Ge1 Hf1 Ru1 in #46; PET-OMat-S (machine-learned potential); lowest zone-center optical phonon frequency (negative if imaginary): 11.36 cm⁻¹